Simulation summary

Zn3CdS3Se in Amm2 / RPBE (remark: doubtful: it includes the strain energy of another functional's geometry) / mixing energy relative to Zn₄S₃Se and Cd₄S₃Se in the Amm2 structure: 32.82 meV per atom